{"formula": "LaSeO3F", "sg": "P21/m", "case": "(001) surface, 20.1 Å film", "xc": "GGA-PBEsol", "conduction band minimum below the vacuum level [eV]": 1.54}
{"formula": "tetragonal Sr₂CuCrO₃S (100) surface", "sg": "P4/nmm", "case": "film 7.7 angstroms in thickness", "xc": "r²SCAN", "conduction band minimum below the vacuum level [eV]": 2.07}
{"formula": "orthorhombic Pb₅S₃SeTe (100) surface", "sg": "Imm2", "case": "film 8.5 angstroms in thickness", "xc": "GAM", "conduction band minimum below the vacuum level [eV]": 3.42}
{"formula": "orthorhombic CdZn₄Se₃Te₂ (010) surface", "sg": "Imm2", "case": "film 8.4 angstroms in thickness", "xc": "vdW-DF-C09", "conduction band minimum below the vacuum level [eV]": 3.80}
{"formula": "Ag2SnTe3", "sg": "Cmc21", "case": "(100) surface, 6.7 Å film", "xc": "HISS", "conduction band minimum below the vacuum level [eV]": 4.18}
{"formula": "hexagonal RbLuO₂ (112̄0) surface", "sg": "P6₃/mmc", "case": "film 6.8 angstroms in thickness", "xc": "GGA-PBEsol", "conduction band minimum below the vacuum level [eV]": 1.11}
{"formula": "trigonal Ba₂NiF₆ (101̄0) surface", "sg": "P3̄m1", "case": "film 9.9 angstroms in thickness", "xc": "r²SCAN", "conduction band minimum below the vacuum level [eV]": 0.84}
{"formula": "triclinic KCl₃ (001) surface", "sg": "P1̄", "case": "film 22.8 angstroms in thickness", "xc": "GGA-PBEsol", "conduction band minimum below the vacuum level [eV]": 4.71}
{"formula": "tetragonal ZnTa₂O₆ (100) surface", "sg": "P4₂/mnm", "case": "film 7.1 angstroms in thickness", "xc": "vdW-DF3-opt2", "conduction band minimum below the vacuum level [eV]": 4.36}
{"formula": "tetragonal KNaNbOF₅ (100) surface", "sg": "P4/nmm", "case": "film 6.0 angstroms in thickness", "xc": "GGA-PBEsol", "conduction band minimum below the vacuum level [eV]": 3.14}
{"formula": "orthorhombic ScAgSe₂ (001) surface", "sg": "P2₁2₁2₁", "case": "film 19.6 angstroms in thickness", "xc": "r²SCAN", "conduction band minimum below the vacuum level [eV]": 4.86}
{"formula": "CaSiN2", "sg": "I-42d", "case": "(110) surface, 3.7 Å film", "xc": "r2SCAN+D3(BJ)-ATM", "conduction band minimum below the vacuum level [eV]": 1.81}
{"formula": "Li₂HfCl₆", "case": "sulfur dopant on a chlorine site in a sheet, 1 out of 24", "xc": "HSE12s", "conduction band minimum below the vacuum level [eV]": 5.97}
{"formula": "monoclinic ScSb₃Se₄Te₂", "sg": "Pm", "case": "sheet, thickness of 2 layers", "xc": "r2SCAN+D3(BJ)", "remark": "doubtful", "conduction band minimum below the vacuum level [eV]": 3.66}
{"formula": "orthorhombic ordered InAs₀.₈Sb₀.₂ (100) surface", "sg": "Imm2", "case": "film 6.6 angstroms in thickness", "xc": "GGA-PBEsol", "conduction band minimum below the vacuum level [eV]": 4.53}
{"formula": "ordered Hf₀.₅Zr₀.₅S₂", "case": "neutral missing zirconium atom in a sheet, periodic cell with 24 atoms", "xc": "HSE06", "conduction band minimum below the vacuum level [eV]": 4.97}